formula & system & functional & remark & Co 2p3/2 chemical shift referenced to the substrate's own Co 2p3/2 line [eV] & initial-state term of ΔE$_B$(Co 2p3/2) relative to the substrate line [eV] & final-state contribution to the Co 2p3/2 core-level shift relative to the substrate peak [eV] \\
\hline
pristine Co(0001) & surface Co atom (bonded to H and 9 Co, and to 2 B of the adsorbate; level with the adsorbate-free surface's top heavy atom) beside reacted B2H6 (split into B2H5 (on Co) and H (on Co)), 1.19 nm⁻² coverage & r2SCAN ΔSCF on r2SCAN+rVV10 geometries & its lab check passed, but had no case like this; other products may be lower; about the mean of a spin-split line & 0.12 & -0.01 & 0.13 \\